First-principles data

compound; space group; system; method; remark; result
tetragonal In2Se5; No. 87; neutral Se-site vacancy (3-fold site), 28-atom host supercell, In-rich regime; MACE-MPA-0+D3(BJ) (machine-learned potential); -; formation energy 0.6 eV
BaFe2H6; -; (10-11) film, about 9 Å thick (on the ordered crystal's own axes), with Cl for the outermost H; vdW-DF-cx; doubtful: the cells may differ in a second way, such as a distortion that only some of them made, so their differences needn't come from the stated change; "electronic DOS in a window of about ±0.2 eV centered on the Fermi energy 0.449 states/eV per atom; near-EF spin polarization -66.67 %; maximum local spin moment 2.536 Bohr magnetons"
rhombohedral Al4C6HfZr2; No. 166; neutral C-site vacancy (next to 3 Al and 3 Zr), supercell of 52 atoms; HSEsol; -; electronic DOS in a window of about ±0.4 eV centered on the Fermi energy 0.118 states/eV per atom
cubic Ba4Bi3O12Sc; No. 229; neutral O-site vacancy (next to 2 Bi), vs. pure elements, 40 atoms/cell; MACE-MPA-0 (machine-learned potential); -; formation energy 2.0 eV
tetragonal ordered Cu7In0.5Ga0.5; No. 123; -; WC; -; electronic DOS in a window of about ±0.4 eV centered on the Fermi energy 0.282 states/eV per atom
rhombohedral Cl2CoO8; No. 148; isolated sheet, thickness 1 layer; DFT-LDA; doubtful: it includes the strain energy of another functional's geometry; enthalpy of formation -0.3 eV/atom
monoclinic ordered Sc0.5Al0.5N; No. 6; -; DD-r2SCANH; -; "calculated maximum gap around the Fermi energy 4.937 eV; calculated E_gap (HOMO-LUMO) 4.937 eV"
orthorhombic Ag5Sn(100) slab; No. 65; slab thickness = 8.4 Å; r2SCAN meta-GGA; -; electronic DOS in a window of about ±0.2 eV centered on the Fermi energy 0.277 states/eV per atom
Mn3Al2B2; Cmmm; (100) surface, 7.1 Å film; mTASK; -; net spin moment 1.3 μB per atom
tetragonal AuIn4Pd; No. 123; -; GGA-PBEsol; -; bulk modulus B0 82 GPa
hexagonal O11SrTa4; No. 182; substitutional Mn on the Ta site (site 2 of 2), substituted fraction x = 1/8; GGA-PBEsol; -; ΔE_sub 6.2 eV
AlB2-type niobium diboride; No. 191; substitutional Rh on the Nb site, substituted fraction x = 1/8; r2SCAN meta-GGA; doubtful; ΔE_sub 2.7 eV
rhombohedral Hg2MgTe4Zn; No. 160; neutral Hg-site vacancy (site 2 of 2), supercell of 32 atoms; GGA-PBEsol; -; "calculated maximum gap around the Fermi energy 0.341 eV; calculated E_gap (HOMO-LUMO) 0.000 eV"
tetragonal Ge2NbSi2W; No. 99; neutral Ge-site vacancy (next to 4 Ge, 1 Nb, 1 Si and 4 W), supercell of 24 atoms; HISS; -; electronic DOS in a window of about ±0.4 eV centered on the Fermi energy 0.295 states/eV per atom
alpha-tungstic oxide; No. 130; substitutional Bi on the W site, substituted fraction x = 1/8; GGA-PBEsol; -; ΔE_sub 7.9 eV
In3N2P; P3m1; neutral N vacancy (site 2 of 4), 36-atom cell, from the pure elements; r2SCAN+SOC; doubtful: it includes the strain energy of another functional's geometry; formation energy 1.2 eV